Computed values

Formula & Case & Theory & Remark & Result \\
\hline
monolayer h-BN & etch step F2(g) → F (near the surface, with no covalent bond to it) + F (on 1 B) (F2 breaking its F-F bond), 1.35 nm² cell & HSE06-D3(BJ)//r²SCAN+rVV10 & not checked against measurements & energy change for the same dissociation from isolated reactants to the lowest-energy product found, in any bonding arrangement -1.00 eV \\
one Si atom on free-standing monolayer h-BN with a four-atom hole (one N and its three neighbours) whose 6 rim atoms are replaced by O & - & RPBE-D3(0) on r²SCAN+rVV10 geometries & barely checked against measurements & BE at the most stable site (vs. gas-phase atom, positive if bound) 0.58 eV; energy relative to an adatom on the pristine sheet, at its deepest site 0.07 eV \\